Formula, Symmetry, Functional, Cell volume per atom [Å³/atom]
SrIrCuZn, "R3m, #160", DFT-r2SCAN, 21.2